Crystal, Symmetry, System, experiment, Functional, Remark, Result
Ru₃CuGa₄ intermetallic, R3̄m, at p = 8 GPa, -, r2SCAN, -, DOS near E_F (about ±0.2 eV) 0.238 states/eV per atom
vanadium iron gallium carbide VFeGaC, P3̄m1, -, -, HISS, -, DOS near E_F (about ±0.2 eV) 0.221 states/eV per atom; electron spin polarization in an energy window around E_F 14.58 %; maximum atom-resolved spin moment 2.389 Bohr magnetons
CoRuCuAl₂ intermetallic, P4mm, sheared by +5.4% between the [001] and [100] axes, -, HSE06, -, DOS near E_F (about ±0.2 eV) 0.482 states/eV per atom
Nb₅CuAl₄ intermetallic, P4/mmm, -, -, BEEF-vdW, -, DOS near E_F (about ±0.2 eV) 0.619 states/eV per atom
Pb₂CSn, Ama2, -, -, HSE06, -, DOS near E_F (about ±0.2 eV) 0.256 states/eV per atom
ZrSc₂Pt₃Cd₃ intermetallic, Amm2, -, -, HSE12, -, DOS near E_F (about ±0.2 eV) 0.496 states/eV per atom
La₂Pd₃CuIn₄ intermetallic, P4̄m2, in the La₂Pd₃CuAl₄ lattice, -, vdW-DF-cx, doubtful, DOS near E_F (about ±0.2 eV) 0.590 states/eV per atom
ε-Co₃N, -, -1% (112̄0) biaxial strain, -, r2SCAN, -, DOS near E_F (about ±0.2 eV) 0.921 states/eV per atom; electron spin polarization in an energy window around E_F -65.68 %; maximum atom-resolved spin moment 1.302 Bohr magnetons
Hf₃BN₂, Immm, -, -, WC, -, DOS near E_F (about ±0.2 eV) 0.234 states/eV per atom
W2TiS2Se4, P3m1, -3.6% uniaxial strain along [11-20], -, PBEsol, -, DOS near E_F (about ±0.2 eV) 0.188 states/eV per atom
Ca₂MgNi₄Al₃ intermetallic, P4̄m2, under uniaxial strain of +0.8% in the [001] direction, -, WC, doubtful, DOS near E_F (about ±0.2 eV) 0.592 states/eV per atom
sodium lithium chromium oxide NaLi₂CrO₄, I4̄2m, at p = 2.5 GPa, -, TASK, -, DOS near E_F (about ±0.2 eV) 0.500 states/eV per atom; electron spin polarization in an energy window around E_F 100 %; maximum atom-resolved spin moment 1.111 Bohr magnetons
hexagonal ZrO, P6̄2m, "+1.5% biaxial strain in (0001), no Poisson relaxation", -, TPSS, -, DOS near E_F (about ±0.2 eV) 0.058 states/eV per atom
rock-salt NbC, Fm3̄m, -, "shear modulus = 182 GPa, Young's modulus = 580 GPa, C11 = 620 GPa (rock salt, single crystal), C12 = 200 GPa (rock salt, single crystal)", HSE06, -, DOS near E_F (about ±0.2 eV) 0.294 states/eV per atom; average Fermi velocity 10.03 10⁵ m/s; VRH shear modulus G 230.1 GPa; modulus of elasticity (Hill average) 560.7 GPa; single-crystal elastic constant C11 722.7 GPa; single-crystal elastic constant C12 136.8 GPa
MnPt₃Pd intermetallic, Imm2, -, -, HSE06, not the ground state, DOS near E_F (about ±0.2 eV) 0.468 states/eV per atom; electron spin polarization in an energy window around E_F -46.65 %; maximum atom-resolved spin moment 4.377 Bohr magnetons
InBi intermetallic, P4/nmm, "+2.4% biaxial strain in (110), no Poisson relaxation", -, mBEEF, "doubtful: the k-mesh, or the interpolation on it, may be too coarse", DOS near E_F (about ±0.2 eV) 0.253 states/eV per atom; average Fermi velocity 5.707 10⁵ m/s
TiW₈ intermetallic, I4/mmm, -, -, PBEsol, -, DOS near E_F (about ±0.2 eV) 0.355 states/eV per atom
Fe₅Pt₄Ni intermetallic, Pmmm, -, -, HSE06, -, DOS near E_F (about ±0.2 eV) 0.405 states/eV per atom; electron spin polarization in an energy window around E_F -53.36 %; maximum atom-resolved spin moment 3.460 Bohr magnetons
YCoIn5, P4/mmm, +1.6% uniaxial strain along [001], -, LDA, -, "DOS near E_F (about ±0.2 eV) 0.342 states/eV per atom; total energy per atom referenced to zero strain 1.875 meV/atom; uniaxial stress (+ tensile, − compressive) 1.812 GPa"
K2BaPtO4, I-4m2, -, -, optB88-vdW, "doubtful: a missing or small moment may come from starting with too little spin, or none", DOS near E_F (about ±0.2 eV) 1.434 states/eV per atom
rhenium boride ReB₃, R3̄m, -3% (0001) biaxial strain, -, SCAN, -, DOS near E_F (about ±0.2 eV) 0.241 states/eV per atom
NbRu₂Zn intermetallic, Fm3̄m, -, -, HSE06, -, DOS near E_F (about ±0.2 eV) 0.628 states/eV per atom; average Fermi velocity 4.560 10⁵ m/s; VRH shear modulus G 99.02 GPa; modulus of elasticity (Hill average) 261.4 GPa; single-crystal elastic constant C11 346.3 GPa; single-crystal elastic constant C12 189.7 GPa
PtCo₂Cu₂Al₅ intermetallic, C2/m, -, -, LDA, -, DOS near E_F (about ±0.2 eV) 0.383 states/eV per atom
copper tungsten silicide Cu₅WSi₄, P4/mmm, -, -, PBEsol, doubtful, DOS near E_F (about ±0.2 eV) 0.467 states/eV per atom